{"compound": "tetragonal AlGaAs2 (112) [zincblende (110)] with a tetragonal ZnSiAs2 (110) overlayer, lattice match 3", "method": "DFT-HSE06", "remark": "not checked against measurements", "valence band offset of ZnSiAs2 with respect to AlGaAs2 [eV]": 0.11, "conduction band offset of ZnSiAs2 with respect to AlGaAs2 [eV]": 0.04}